Computed values

When C1 (CaF2-type) CoSi2 with B substituted on Si sites at the Σ11 (113)[1-10] symmetric tilt grain boundary (one solute atom per 0.94 nm²) is calculated with DFT (PBEsol) (remark: not checked against measurements), the lowest segregation energy, referenced to a substitutional site in bulk CoSi2 (negative values favour segregation) is -1.24 eV.